First-principles data

O replacing C in the TaC(001)/m-HfO2(001)/TaC(001) MIM stack, 1.1 Å from the outermost electrode layer at interface 1, site with 1 Hf + 5 Ta nearest neighbours, areal density 7.5×10¹³ cm⁻² by LAK (remark: one site in one model; the defect moves or rebonds away from this site; includes another atom's leaving its site; includes a wider rearrangement of the stack; not checked against measurements) => formation energy at the electrode's Fermi level (against O2 molecules and graphite) -3.91 eV
N vacancy in TiN(001)/a-HfO2/TiN(001) with Δn_O = +5.2 nm⁻², electrode plane in contact with the oxide, interface 1, first shell of 1 Hf + 5 Ti, defect coverage 8.6×10¹³ cm⁻² by LAK (remark: one site in one model; the defect moves or rebonds away from this site; not checked against measurements) => formation energy at the electrode's Fermi level (against N2 molecules) 1.46 eV